HSE06 gives interstitial carbon near the 4H-SiC(1-100)/SiO2 interface (d = 6.2 Å into 4H-SiC (interface 2), q = +2: 1 C + 2 Si bonded, q = -2: 4 Si bonded) (remark: one site in one model; this method missed its lab check; includes rebonding) a vertical level above valence band of 4H-SiC (charge +2 to +1) of 1.48 eV, a relaxation energy after the vertical transition (charge +2 to +1) of 0.68 eV, a vertical level above valence band of 4H-SiC (charge +1 to +2) of 0.18 eV, a relaxation energy after the vertical transition (charge +1 to +2) of 0.61 eV and a mass-weighted displacement ΔQ between the charge states (+2/+1) of 9.8 amu^½ Å.